Simulation summary

Within DFT-r2SCAN, monoclinic Ag₂Zn(SCN)₄ (C2/c) (remark: without LO-TO splitting) is found to have a highest Γ-point phonon frequency of 2216 1/cm.

Within DFT-r2SCAN, CoV2S4 (C2/m) (remark: without LO-TO splitting) is found to have a highest Γ-point phonon frequency of 391 1/cm.

cubic CeRu₄P₁₂ (Im3̄) was studied in DFT-r2SCAN (remark: without LO-TO splitting), where its highest Γ-point phonon frequency equals 421 1/cm.

Within r2SCAN+U, rhombohedral ZnMnTi₂O₆ (R3) (remark: without LO-TO splitting) is found to have a highest Γ-point phonon frequency of 691 1/cm.